## Ra<sub>2</sub>RuBr<sub>6</sub> (space group Fm-3m)
r2SCAN+rVV10 results
heat of formation: -1.75 eV/atom

## Ti<sub>2</sub>Ni<sub>2</sub>In (space group P4/mbm)
GGA-PBE results
heat of formation: -0.41 eV/atom

## CaLa2Os (space group Pnma)
r²SCAN results
heat of formation: -0.09 eV/atom

## defect chalcopyrite CdAl<sub>2</sub>S<sub>4</sub> (space group I-4)
r2SCANh results
heat of formation: -1.20 eV/atom

## BaSrHg<sub>2</sub>O<sub>4</sub> (space group R-3m)
HSEsol results
heat of formation: -1.71 eV/atom

## Ag2Cl6Ir (space group #148)
r2SCAN+rVV10 results
heat of formation: -0.70 eV/atom

## YPtGe (space group P-6m2)
r²SCAN results
heat of formation: -1.19 eV/atom

## NiHPO<sub>4</sub>·3H<sub>2</sub>O (space group P1)
r2SCAN+U+rVV10 results
heat of formation: -1.42 eV/atom

## Bi<sub>3</sub>SbF<sub>12</sub> (space group Pm)
r²SCAN results
heat of formation: -2.56 eV/atom

## U<sub>2</sub>Pt<sub>2</sub>In (space group P4/mbm)
r²SCAN results
heat of formation: -0.80 eV/atom

## RbVF<sub>3</sub> (space group R-3m)
r2SCAN+U results
heat of formation: -3.03 eV/atom

## Ca<sub>3</sub>Fe<sub>2</sub>Ir<sub>2</sub>O<sub>12</sub> (space group P1)
r2SCAN+rVV10 results
heat of formation: -1.86 eV/atom